Calculated properties

- orthorhombic NiSi (Pnma), -1% (010) biaxial strain: DFT (LDA) energy relative to the unstrained cell 1.325 meV/atom, mean in-plane stress, positive in tension -2.035 GPa